Calculations on MnNiAs (space group F-43m) with r2SCAN yield an ε″ (interband, 0.5 eV) of 31, an ε″ (interband, 0.75 eV) of 15, an ε″ (interband, 1 eV) of 5.5, an ε″ (interband, 1.25 eV) of 3.4, an ε″ (interband, 1.5 eV) of 5.5 and an ε″ (interband, 2 eV) of 11.